Crystal & Symmetry & System & Method & Remark & Result \\
\hline
a-InGaZnO4 (cooling rate 3 K/ps) & - & In atom (bonded to 4 O at 2.04 to 2.19 Å), defect-free, quenched sample 7 & r2SCAN with semicore states & such values missed their lab check, which had only other elements; a learned potential made the glass & quadrupole coupling C_Q of ¹¹⁵In -334 MHz \\
bare TiN(100) & - & N atom (bonded to H, C and N; donating an H bond to N) of intact adsorbed 1,2,4-triazole, coverage 0.86 per nm² & r2SCAN+rVV10 & - & bond length N-H 1.02 Å; bond length N-C 1.34 Å; bond length N-N 1.35 Å; hydrogen-bond length from H to its acceptor (donated to N) 2.13 Å; height above the adsorbate-free surface's top heavy atom 2.8 Å \\
amorphous oxide with a metal composition of In:Ga:Zn = 3:2:1 & - & In atom (bonded to 5 O and 1 H; to 6 O without the defect; 2.27 Å from the defect) at an O vacancy holding one H (charge +1; as H on metal; the missing O was bonded to 3 In and 1 Ga; nearest metals Ga at 2.1 Å, In at 2.2 Å, In at 2.3 Å, In at 2.6 Å and Zn at 3.6 Å) & LAK on r2SCAN geometries & such values missed their lab check, which had only other elements; a learned potential made the glass & quadrupole coupling C_Q of ¹¹⁵In 214 MHz \\
W3CoB3 & Cmcm, no. 63 & r2SCAN structure, axes a < b < c & r2SCAN & - & mean Fermi velocity 3.56 ×10⁵ m/s \\
bare Ru(0001) & - & F atom (bonded to 3 Ru of the surface) of adsorbed atomic F, coverage 0.99 per nm² & r2SCAN on r2SCAN+rVV10 geometries & - & Bader charge of F (ground state) -0.66 e; Bader charge of F (with the core hole, counting its charge) -0.05 e; adsorbate's gain of Bader electrons with the core hole (which overstates the charge transfer) 0.40 \\
Cr–Ba pair (neutral atoms, isolated) & - & lowest electronic state found, relative to the separate atoms & scalar-relativistic LDA & not checked against measurements & interaction energy (0.7 Å apart) 636.0 eV; interaction energy (0.8 Å apart) 396.1 eV; interaction energy (0.9 Å apart) 247.4 eV; interaction energy (1 Å apart) 153.5 eV; interaction energy (1.1 Å apart) 98.01 eV; interaction energy (1.2 Å apart) 64.18 eV \\
NiSi2 & Fm-3m & Cd on Ni's site & PBEsol & not checked against measurements & change in formation energy at a hydrostatic volume change of -1.5% 320 meV; change in formation energy at a hydrostatic volume change of +1.5% -312 meV; change in formation energy at -2% biaxial strain in the (001) plane 150 meV; change in formation energy at +2% biaxial strain in the (001) plane -294 meV; change in formation energy at -1% strain under uniaxial stress along [100] 26 meV; change in formation energy at +1% strain under uniaxial stress along [100] -46 meV \\
gas-phase DEA reaction FeH(CO) + e⁻ → Fe(CO) + H⁻ & - & - & ωB97M-V//ωB97X-D3(BJ) & not checked against measurements; a ground state's spin is unsure & thermochemical threshold energy at 0 K 2.51 eV \\
amorphous HfO2 with 6.7 OH per nm², after replacing 6.7 OH per nm² by F & - & 1.20 nm² cell & rev-vdW-DF2//r2SCAN+rVV10 & a rebuilt layer, which a real surface needn't reach; one patch of a glass that a learned potential made & shift of the vacuum level from the unmodified surface (against the potential deep in the slab) 1.95 eV \\
the reaction CH3C(CH)O* + O* → CH3C(C)O* + OH* on Cu(111) & - & - & r2SCAN+rVV10//rev-vdW-DF2 & the same calculation in rev-vdW-DF2 missed its lab check & activation barrier from the separately adsorbed reactants 1.34 eV \\
the gas-phase dissociative electron attachment e⁻ + RuOBr4 → RuBr4⁻ + O & - & - & r2SCAN-D4//ωB97X-D3(BJ) & not checked against measurements; a ground state's spin is unsure & thermochemical threshold energy at 0 K -0.11 eV \\
Co 3-mer on clean Ge(100) reconstructed p(2×2) with buckled dimers & - & lowest form found, including any reaction with the surface & r2SCAN+rVV10 & may include a change of the surface itself; an atom lies within the surface; it reacts with the surface, and a lower structure may well be missing & shortest Co-Co distance within the cluster 2.56 Å; shortest distance to a surface Ge atom 2.17 Å; net Bader charge on the cluster -0.44 e; net Hirshfeld spin moment on the cluster 1.0 μB; adhesion energy against the free cluster frozen in this shape (positive if bound) 8.65 eV \\
3C polytype of SiC (F-43m) in which germanium substitutes for 0.926% of the carbon atoms (4.5×10²⁰ dopants per cm³) & - & periodic array of neutral dopants, at the undoped r2SCAN lattice, no spin-orbit coupling & LAK on r2SCAN geometries & not checked against measurements; the valence band edge is ill-defined & shift on doping of the lowest level into which the valence band edge splits -0.112 eV; spectral weight of the lowest level into which the valence band edge splits 66 %; shift on doping of the second-lowest level into which the valence band edge splits 0.336 eV; spectral weight of the second-lowest level into which the valence band edge splits 31 % \\
acid attack by H3O⁺ on the phosphosilicate glass (PSG) model cluster Si(OH)3-OPO(OH)2 in water with hydrolysis of the Si–O bond & - & 3 further explicit waters, etchant at 1 mol/L, associative path & ωB97M-V/C-PCM//B3LYP-D4 & this method missed its lab check; in ωB97M-V/SMD it lies below a neighboring minimum, so is no barrier from that side; probably too high, as the hydronium must stay beside the bond & Gibbs energy of the first transition state relative to the separated reactants (Si-O forms, 25 °C) 45.6 kJ/mol; Gibbs energy of the second transition state relative to the separated reactants (H transfer, 25 °C) 56.5 kJ/mol; Gibbs energy of the third transition state relative to the separated reactants (Si-O breaks, 25 °C) 51.9 kJ/mol \\
gas-phase dissociative ionization e⁻ + 1-C4H8 → CH3CH2CHCH + H⁺ + 2 e⁻ & - & parent molecule: 1-butene & ωB97M-V//ωB97X-D3(BJ) & - & thermochemical threshold energy at 0 K 18.18 eV \\
gas-phase reaction Si(CH3)3(NHSi(CH3)3) + Si(OH)(NH2)3 → Si(CH3)3(OSi(NH2)3) + Si(CH3)3(NH2) & - & second reactant: a molecular model of a silanol on nitride; surface modeled: silicon nitride & transition-state theory with Eckart tunneling on ωB97M-V//ωB97X-D3(BJ) & not checked against measurements & log10 of the reaction probability per collision (100 °C, high-pressure limit) -20.1; log10 of the reaction probability per collision (200 °C, high-pressure limit) -17.6; log10 of the reaction probability per collision (300 °C, high-pressure limit) -16.0; log10 of the reaction probability per collision (400 °C, high-pressure limit) -14.8 \\
TiCl3 adsorbed on the (110) facet of Al3Ti with Al as the terminating layer & - & - & RPBE//rev-vdW-DF2 & the same calculation in rev-vdW-DF2 missed its lab check & adsorption energy (negative if bound) -1.54 eV; formation energy (against Ti(s), HCl(g) and H2(g)) -4.37 eV \\
gas-phase reaction NCCHO → HCN + CO & - & - & transition-state theory on PBE0-D3(BJ) with Lindemann falloff & the same calculation in ωB97M-V missed its lab check on main-group rates & log10 of the rate constant in s⁻¹ (300 °C, in 100 Pa of N2) -12.0 \\
free-standing (110) slab of tetragonal (P42/nmc) ZrO2 with 6 cation layers & - & indexed on a 3.6 × 3.6 × 5.2 Å cell, at -3% biaxial strain, bare & one-shot HSE06 on r2SCAN+rVV10 orbitals and geometries & not checked against measurements; it may have no barrier to the lower form; only metastable; the k-mesh can miss a band edge & ionisation energy (mean of both faces) 8.61 eV; electron affinity (mean of both faces) 3.42 eV; theoretical band gap (counting any surface states) 5.19 eV \\
rutile TiO2 & - & (101) film clamped to the lattice of IrO2, space group P21/c, the ideal rutile cell's axes & PBEsol on r2SCAN+rVV10 geometries & not checked against measurements & mean Born effective charge of Ti along a 6.51 e; mean Born effective charge of Ti along b 6.18 e; mean Born effective charge of Ti along c 7.61 e; mean Born effective charge of O along a -3.25 e; mean Born effective charge of O along b -3.09 e; mean Born effective charge of O along c -3.80 e \\
quartz (silica) & P3221, no. 154 & V_{O}-V_{O} associate, charge -1, spin 1/2, about C2 symmetry, nucleus: O with 2 Si at 1.59 to 1.66 Å, 3.27 Å from the atom with the most spin, mean of 2 alike & r2SCAN on HSE06 geometries & - & quadrupole coupling eQVzz/h of ¹⁷O -5.30 MHz; net spin on the atom (in its Voronoi cell) 0.008 electrons \\
non-crystalline In-Zn oxide of metal composition In:Zn = 1:3 & - & O atom (neighbours Zn at 1.97 Å (which has 4 O), Zn at 1.98 Å (4 O), In at 2.09 Å (5 O), Zn at 2.37 Å (4 O); 2.52 Å from the defect) at an O vacancy holding one H (charge +1; as H on metal; the missing O was bonded to 1 In and 3 Zn; nearest metals Zn at 1.9 Å, Zn at 2.0 Å, In at 2.3 Å, Zn at 2.4 Å and Zn at 3.1 Å) & r2SCAN & not checked against measurements; a learned potential made the glass; without the cell's charged background, about 0.2 eV higher per unit of positive charge; with the core hole its sign may differ & initial-state O 1s binding-energy shift (relative to its element's mean in the defect-free film) 0.24 eV; initial-state O 1s binding-energy shift (relative to the same atom without the defect) 0.77 eV \\
clean (10-10) surface of AlN & - & C atom (in C3H9Si; bonded to 3 H and Si; one of 2 alike) of reacted SiMe3Cl (split into C3H9Si (on Al and N) and Cl (on Al)), coverage 1.08 per nm² & PBEsol ΔSCF on r2SCAN+rVV10 geometries & not checked against measurements; other products may be lower & core-level C 1s binding-energy shift (relative to C bonded to 3 H and Si in gaseous SiMe3Cl) -1.34 eV \\
Mo(110) slab with a p(2×1) array of O adatoms in threefold-coordinated hollows (½ monolayer) & - & surface Mo atom (bonded to 2 O and 10 Mo, and to F of the adsorbate; 1.1 Å below the adsorbate-free surface's top heavy atom) beside adsorbed atomic F, coverage 0.89 per nm² & r2SCAN on r2SCAN+rVV10 geometries & - & Bader charge of Mo (ground state) 0.78 e; Bader charge of Mo (with the core hole, counting its charge) 0.32 e \\